hydroxylated monoclinic-phase HfO2(001) at 7.6 bridging OH per nm², reaction O-Zr(NMe2)3* + H2O → O-Zr(NMe2)2(OH)* + HNMe2 (co-reactant's ligand exchange; following O-H* + Zr(NMe2)4 → O-Zr(NMe2)3* + HNMe2; the grafted Zr is bonded to two O and one OH of the surface), in-plane supercell area of 1.06 nm² / r2SCAN+rVV10 / TS bond length of the new H-N bond 1.59 Å / TS bond length of the new Zr-O bond 2.32 Å / TS bond length of the scissile O-H bond 1.06 Å / TS bond length of the scissile Zr-N bond 2.23 Å
unpassivated Si(100) reconstructed into asymmetric dimers with p(2×2) periodicity, band of the Hf-N stretch of N bonded to two C and Hf (mixed with the rock of CH3 bonded to N; symmetric N-C stretch of CH3 bonded to N; the higher in wavenumber of 2 such; one mode per cell) at the reacting site after the step HfCp(NMe2)3 → Hf(C5H5)(NMe2)2* + NMe2*, in-plane cell area of 1.2 nm² / rev-vdW-DF2 (remark: the product may have lower forms) / average bond length for the stretching mode 2.032 Å